Calculated properties

formula  symmetry  system  method  bandgap of the HSE06 calculation used as input to G0W0 [eV]
pyrochlore Y<sub>2</sub>V<sub>2</sub>O<sub>7</sub>  -  -  DFT (HSE06)  2.04
Mo1 O6 V3  R3, rhombohedral  -  DFT (HSE06)  1.95
Fe4 K2 O7  P-31m, trigonal  -  DFT (HSE06)  3.27
Ca2 O3 V1  C2/m, monoclinic  start: HSE06  DFT (HSE06)  3.50
Mg1 Mn1 Ni1 O12 Ti4 Zn1  P1, triclinic  -  DFT (HSE06)  3.41
Ge1 O6 V2  P-1, triclinic  -  DFT (HSE06)  1.94
lithium chromate(V)  Pmn2<sub>1</sub>, orthorhombic  -  DFT (HSE06)  2.39
Fe9 O10  P-1, triclinic  -  DFT (HSE06)  1.72
O13 Ti8  R-3, rhombohedral  -  DFT (HSE06)  1.84
K3 O8 V3  P-3m1, trigonal  -  DFT (HSE06)  2.84
Fe1 K1 O8 Ti3  Cm, monoclinic  -  DFT (HSE06)  3.73
Cr3 Fe2 Mg1 O8  R3m, rhombohedral  -  DFT (HSE06)  2.08
O8 Sn1 V3  P1, triclinic  -  DFT (HSE06)  2.47
cubic perovskite LaCuO<sub>3</sub>  -  -  DFT (HSE06)  1.55
iron monoxide  C2/c, monoclinic  start: HSE06  DFT (HSE06)  2.28
Bi2 Ni1 O6  P4<sub>2</sub>/mnm, tetragonal  start: HSE06  DFT (HSE06)  0.63
As2 S6 V1 Zn1  C2, monoclinic  -  DFT (HSE06)  1.85
rhombohedral bismuth iron oxide  -  -  DFT (HSE06)  3.39
Mo2 O12 Y5  C2, monoclinic  -  DFT (HSE06)  1.41
Sr2La2CoW2O12  R-3m  -  DFT (HSE06)  2.94
CaVO2  I41/amd  start: HSE06  DFT (HSE06)  3.38
Cu1 F6 Sr2  Cmce, orthorhombic  start: HSE06  DFT (HSE06)  4.47
Mg3FeO4  C2/m  start: HSE06  DFT (HSE06)  2.97
LiNi3O4  C2/m  -  DFT (HSE06)  1.59